First-principles data

With ωB97M-V/SMD//B3LYP-D4, we obtain for the fourth transition state in the aqueous cleavage of the Ti-O bond of Ti(OSiH3)2(OH)-OSiH3 (a cluster model of a silicate of Ti) by H2O2 (keeping its O-O bond) (3 further explicit waters, etchant at 1 mol/L, a path on which the metal first binds the new group; at this point: H transfer) a Wiberg bond index of the Ti–O bond to the leaving group of 0.82, an IAO atomic charge at the Ti centre of 1.44 e and a leaving O atom charge (IAO) of -0.91 e.